Computed values

compound; symmetry; system; method; remark; result
amorphous Al2O3 on β-Ga2O3(-201); -; "O atom (bonded to 3 Al at 1.73 to 1.86 Å; 2.4 Å from the defect's centre; 2.7 Å into the amorphous Al2O3 from the interface) at an O vacancy (charge 0; 4.4 Å into the amorphous Al2O3 from the interface) in a stack"; PBEsol ΔSCF on HSE06 geometries; "atoms' shifts narrowly missed their lab check; one small model of the interface; the glass has partly ordered"; "O 1s CLS vs. the same atom with the defect absent -0.19 eV; initial-state O 1s binding energy shift relative to the same atom in the defect-free structure 0.26 eV; final-state term of ΔEB(O 1s) relative to the same atom in the defect-free model -0.45 eV"
gallium zinc oxide (amorphous, 2 Ga per 1 Zn); -; O atom (neighbours Ga at 1.84 Å (which has 4 O), Ga at 1.84 Å (5 O), Zn at 2.05 Å (4 O)), defect-free, quenched sample 5; r²SCAN ΔSCF; "not checked against measurements; a learned potential made the glass"; O 1s binding energy relative to the average for oxygen in the defect-free film 0.04 eV
HfSiO4; I41/amd; Y on Hf's site next to a vacancy of O, charge +1, atom: O with 2 Si at 1.65 to 1.76 Å and 1 Hf at 2.29 Å, 4.2 Å from the defect; r²SCAN ΔSCF; such values missed their lab check; "O 1s core-level shift relative to the perfect crystal 1.60 eV; initial-state O 1s binding-energy shift with respect to the pristine crystal 1.41 eV; screening contribution to the O 1s binding-energy shift with respect to the pristine crystal 0.19 eV"
α-cristobalite SiO2(101) with 4.9 single silanols per nm²; -; "O atom (in C8H21HfO4; bonded to H, C and Hf; donating an H bond to O) of reacted Hf(OEt)4 (turned into C8H21HfO4 (with H from the slab, on O)), coverage 0.61 per nm²"; r²SCAN ΔSCF on r²SCAN+rVV10 geometries; "not checked against measurements; other products may be lower"; "core-level O 1s binding-energy shift (relative to O bonded to C and Hf in gaseous Hf(OEt)4, a mean over 4 such atoms) 2.20 eV; initial-state part of the O 1s shift (relative to O bonded to C and Hf in gaseous Hf(OEt)4, a mean over 4 such atoms) 2.16 eV; final-state (screening) part of the O 1s shift (relative to O bonded to C and Hf in gaseous Hf(OEt)4, a mean over 4 such atoms) 0.04 eV"
amorphous Al2O3/monolayer MoS2 stack; -; "O atom (bonded to 2 Al at 1.71 to 1.72 Å with an angle of 116°; 0.0 Å from the defect's centre; 1.1 Å into the amorphous Al2O3 from the interface) at an O dangling bond (backed by two Al) (charge -1; 1.1 Å into the amorphous Al2O3 from the interface) in a stack"; PBEsol ΔSCF on HSE06+D3(BJ) geometries; "atoms' shifts narrowly missed their lab check; one small model of the interface; includes a wider rearrangement of the stack; not converged with the cell's size"; "O 1s XPS peak shift toward higher binding energy from the average position inside the amorphous Al2O3 before the defect is introduced -2.05 eV; O 1s ΔBE (initial-state part, ref. mean BE inside a-Al2O3 without the defect) -1.60 eV"
all-amorphous Al2O3-on-In3GaZn2O8 stack; -; "O atom (bonded to 2 Al at 1.77 to 1.79 Å and 1 In at 2.18 Å; 2.6 Å from the defect's centre; 2.2 Å into the amorphous Al2O3 from the interface) at an O vacancy (charge +2; 1.2 Å into the amorphous Al2O3 from the interface) in a stack"; PBEsol ΔSCF on HSE06 geometries; "atoms' shifts narrowly missed their lab check; one small model of the interface; includes a wider rearrangement of the stack"; "O 1s XPS peak shift toward higher binding energy from the average position inside the amorphous Al2O3 before the defect is introduced -0.22 eV; O 1s ΔBE (initial-state part, ref. mean BE inside a-Al2O3 without the defect) 0.24 eV; core-hole screening part of the oxygen 1s XPS peak shift from the mean position inside the defect-free amorphous Al2O3 layer -0.46 eV"
HfO4Zr; Pc, #7; complex formed by Sr at the Hf position and Y at the Zr position, polar orthorhombic phase, Hf and Zr in alternate (001) planes, charge -1, atom: O with 1 O at 1.49 Å, 1 Hf at 2.08 Å, 1 Y at 2.24 Å and 1 Sr at 2.64 Å, 2.2 Å from the defect; PBEsol ΔSCF on r²SCAN geometries; "such values missed their lab check; less sure, as charge may have moved towards the hole"; "oxygen 1s core-electron binding energy minus its value at the same site in the defect-free lattice 2.56 eV; O 1s BE shift referenced to the mean over O sites in the pristine host 2.33 eV"
SiO2 on the polar faces of GaN; -; "O atom (bonded to 2 Si at 1.60 to 1.64 Å with an angle of 156°; 2.4 Å from the defect's centre; 1.5 Å into the amorphous SiO2 from the interface at the N face (000-1) of GaN) at interstitial H (charge +1; 0.1 Å into the amorphous SiO2 from the interface at the N face (000-1) of GaN) in a stack"; r²SCAN ΔSCF on HSE06 geometries; "atoms' shifts narrowly missed their lab check; one small model of the interface"; O 1s XPS peak shift toward higher binding energy from the average position inside the amorphous SiO2 before the defect is introduced 1.03 eV
gallium zinc oxide (amorphous, 5 Ga per 1 Zn); -; "O atom (neighbours Ga at 1.88 Å (which has 5 O), Ga at 1.93 Å (4 O), Ga at 1.94 Å (4 O); 2.35 Å from the defect) at interstitial H (charge -1; as H on metal; nearest metals Ga at 1.7 Å, Ga at 1.9 Å, Ga at 2.7 Å, Ga at 3.3 Å and Ga at 3.4 Å)"; LAK ΔSCF on r²SCAN geometries; "not checked against measurements; a learned potential made the glass; usually not the lowest form at this charge; without the cell's charged background, about 0.2 eV higher per unit of positive charge"; O 1s binding energy relative to the average for oxygen in the defect-free film -0.34 eV
nitrided SiO2 on (001) silicon; -; "O atom (bonded to 2 Si at 1.62 Å with an angle of 131°; 3.5 Å from the defect's centre; 2.0 Å into the amorphous SiO2 from the interface) at a Si dangling bond (backed by three Si) with added Cl (charge 0; 0.4 Å into the Si from the interface) in a stack"; r²SCAN ΔSCF on HSE06 geometries; "atoms' shifts narrowly missed their lab check; one small model of the interface"; O 1s XPS peak shift toward higher binding energy from the average position inside the amorphous SiO2 before the defect is introduced -0.34 eV
all-amorphous HfO2-on-InGa3Zn2O8 stack; -; "O atom (bonded to 1 Zn at 1.97 Å and 3 Hf at 2.00 to 2.58 Å; 3.6 Å from the defect's centre; 1.6 Å into the amorphous HfO2 from the interface) at an O vacancy (charge +2; 1.1 Å into the amorphous HfO2 from the interface) in a stack"; PBEsol ΔSCF on HSE06 geometries; "atoms' shifts narrowly missed their lab check; one small model of the interface; includes a wider rearrangement of the stack"; "O 1s CLS vs. the same atom with the defect absent 0.60 eV; initial-state O 1s binding energy shift relative to the same atom in the defect-free structure 0.60 eV; final-state term of ΔEB(O 1s) relative to the same atom in the defect-free model 0.00 eV"
anatase TiO2; I41/amd; Mg on Ti's site next to Y on Ti's site, charge -1, atom: O with 1 O at 1.49 Å, 1 Mg at 1.98 Å, 1 Ti at 2.02 Å and 1 Y at 2.25 Å, 2.0 Å from the defect; PBEsol ΔSCF on r²SCAN geometries; such values missed their lab check; O 1s core-level shift relative to the perfect crystal 2.32 eV
(001) silicon with HfO2 over an interlayer of SiO2; -; "O atom (bonded to 1 Si at 1.56 Å and 1 Hf at 2.01 Å with an angle of 126°; 5.9 Å from the defect's centre; 0.1 Å into the amorphous HfO2 from the SiO2/HfO2 interface nearest the channel's upper face) at an O vacancy (charge 0; 0.9 Å into the amorphous SiO2 from the SiO2/HfO2 interface nearest the channel's upper face) in a stack"; PBEsol ΔSCF on HSE06 geometries; "atoms' shifts narrowly missed their lab check; one small model of the interface; includes a wider rearrangement of the stack; its carriers may lie in a trap of the stack's own; atoms move off their sites; a lower structure may be missing; includes this model's interface dipole"; "O 1s core-level shift relative to the mean binding energy inside the defect-free amorphous SiO2 on the channel's upper face -1.48 eV; initial-state part of the O 1s shift relative to the mean line inside the amorphous SiO2 on the channel's upper face without the defect -1.04 eV; O 1s shift, final-state (screening) part, relative to the mean line inside the defect-free amorphous SiO2 on the upper face of the channel -0.44 eV"
a-InGaZnO (In:Ga:Zn = 1:2:1); -; "O atom (of a hydroxyl; neighbours Ga at 1.90 Å (which has 4 O), Ga at 1.95 Å (5 O); H at 0.967 Å; 0.97 Å from the defect) at interstitial H (charge +1; as a hydroxyl; nearest metals Ga at 2.4 Å, Ga at 2.5 Å, Zn at 2.9 Å, In at 3.1 Å and Ga at 3.2 Å)"; HSE06 ΔSCF on r²SCAN geometries; "a learned potential made the glass; without the cell's charged background, about 0.2 eV higher per unit of positive charge"; O 1s binding energy relative to the average for oxygen in the defect-free film 2.24 eV
indium zinc oxide (amorphous, 5 In per 1 Zn); -; "O atom (neighbours In at 2.17 Å (which has 5 O), In at 2.20 Å (5 O), In at 2.29 Å (5 O), In at 2.45 Å (5 O); 2.4 Å from the defect) at an O vacancy (charge +2; the missing O was bonded to 3 In; nearest metals In at 2.5 Å, In at 2.6 Å, In at 2.6 Å, In at 3.4 Å and In at 3.4 Å)"; r²SCAN ΔSCF; "not checked against measurements; a learned potential made the glass; without the cell's charged background, about 0.2 eV higher per unit of positive charge"; O 1s binding energy relative to the average for oxygen in the defect-free film 0.72 eV
O-covered Ir(111) (0.25 ML, fcc sites, 2×2); -; "O atom (bonded to C; one of 2 alike) of intact adsorbed CoCp(CO)2, coverage 0.98 per nm²"; PBEsol ΔSCF on r²SCAN+rVV10 geometries; "not checked against measurements; at best metastable, as a reacted form is lower; a bond of the surface opens"; ΔEB(O 1s) + Φ(adsorbate-free surface), relative to gaseous (C5H5)Co(CO)2, O bonded to C -2.13 eV
a-InGaZnO (In:Ga:Zn = 1:1:2); -; "O atom (of a hydroxyl; neighbours In at 2.18 Å (which has 6 O), In at 2.19 Å (6 O); H at 0.967 Å; 0.97 Å from the defect) at an O vacancy holding two H (charge +2; as one H on metal and a hydroxyl; the missing O was bonded to 1 Ga and 2 Zn; nearest metals Ga at 1.9 Å, Zn at 2.0 Å, Zn at 2.5 Å, Ga at 3.3 Å and Zn at 3.4 Å)"; r²SCAN ΔSCF; "a learned potential made the glass; without the cell's charged background, about 0.2 eV higher per unit of positive charge"; O 1s binding energy relative to the average for oxygen in the defect-free film 1.12 eV
amorphous In-Ga-Zn oxide (In:Ga:Zn = 1:3:2); -; "O atom (of a hydroxyl; neighbours Ga at 2.02 Å (which has 3 O), Zn at 2.03 Å (5 O), Ga at 2.12 Å (5 O); H at 0.997 Å; 1.0 Å from the defect) at interstitial H (charge -1; as a hydroxyl; nearest metals Ga at 2.5 Å, Zn at 2.5 Å, Zn at 2.6 Å, Ga at 2.7 Å and In at 2.9 Å)"; LAK ΔSCF on r²SCAN geometries; "a learned potential made the glass; metals trap two of the electrons, and in HSE06 such forms are almost never as stable as charge +1; includes a lasting rearrangement of the glass; without the cell's charged background, about 0.2 eV higher per unit of positive charge"; O 1s binding energy relative to the average for oxygen in the defect-free film 0.47 eV
monoclinic ZrO2; P21/c; Si on Zr's site next to Ta on Zr's site, charge +1, atom: O with 1 Si at 1.69 Å and 3 Zr at 2.41 to 2.84 Å, 1.7 Å from the defect; HSE06 ΔSCF on r²SCAN geometries; such values missed their lab check; "oxygen 1s core-electron binding energy minus its value at the same site in the defect-free lattice 0.53 eV; O 1s BE shift referenced to the mean over O sites in the pristine host 0.78 eV"
indium zinc oxide (amorphous, 2 In per 1 Zn); -; hydroxyl's O at an O vacancy holding two H (charge +2); r²SCAN ΔSCF; "a learned potential made the glass; without the cell's charged background, about 0.2 eV higher per unit of positive charge; some sites include a lasting rearrangement of the glass"; "mean shift in O 1s core-electron binding energy (ΔCEBE) across 8 sites, measured from the oxygen average in the defect-free film 1.51 eV; O 1s core-level binding energy shift relative to the O average in the defect-free film (minimum over 8 sites) 1.15 eV; Eb(O 1s, highest of 8 sites) − Eb(O 1s, defect-free film mean) 2.05 eV"
indium gallium oxide (amorphous, 1 In per 5 Ga); -; O atom (neighbours Ga at 1.83 Å (which has 4 O), Ga at 1.86 Å (4 O), In at 2.07 Å (5 O)), defect-free, quenched sample 6; HSE06 ΔSCF on r²SCAN geometries; "not checked against measurements; a learned potential made the glass"; O 1s binding energy relative to the average for oxygen in the defect-free film -0.04 eV
m-HfO2; -; complex formed by Sr at the Hf position and an O monovacancy, charge 0, on the O site with 3 Hf at 2.04 to 2.14 Å, atom: O with 2 Hf at 1.95 to 2.05 Å and 1 Sr at 2.27 Å, 2.3 Å from the defect; PBEsol ΔSCF on r²SCAN geometries; such values missed their lab check; "oxygen 1s core-electron binding energy minus its value at the same site in the defect-free lattice -0.68 eV; O 1s BE shift referenced to the mean over O sites in the pristine host -0.91 eV"
SiO2 on (1-100)-oriented SiC (4H polytype); -; "O atom (bonded to 3 Si at 1.83 to 1.85 Å; 4.0 Å from the defect's centre; 1.3 Å into the 4H-SiC from the interface) at interstitial C (charge +2; 1.6 Å into the amorphous SiO2 from the interface) in a stack"; PBEsol ΔSCF on HSE06 geometries; "atoms' shifts narrowly missed their lab check; one small model of the interface; includes a wider rearrangement of the stack; atoms move off their sites; includes this model's interface dipole"; "O 1s XPS peak shift toward higher binding energy from the average position inside the amorphous SiO2 before the defect is introduced 1.66 eV; O 1s ΔBE (initial-state part, ref. mean BE inside a-SiO2 without the defect) 3.04 eV; core-hole screening part of the oxygen 1s XPS peak shift from the mean position inside the defect-free amorphous SiO2 layer -1.38 eV"
amorphous Al2O3 on amorphous InGaZn4O7; -; "O atom (bonded to 1 Ga at 1.84 Å, 2 Zn at 1.95 to 2.05 Å and 1 In at 2.21 Å; 3.0 Å from the defect's centre; 4.1 Å into the amorphous InGaZn4O7 from the interface) at C on O's site with added H (charge 0; spin moment 1 μB; 1.4 Å into the amorphous InGaZn4O7 from the interface) in a stack"; PBEsol ΔSCF on HSE06 geometries; "atoms' shifts narrowly missed their lab check; one small model of the interface; the mean of any spin-split line; includes a wider rearrangement of the stack; atoms move off their sites"; O 1s XPS peak shift toward higher binding energy from the average position inside the amorphous InGaZn4O7 before the defect is introduced 0.42 eV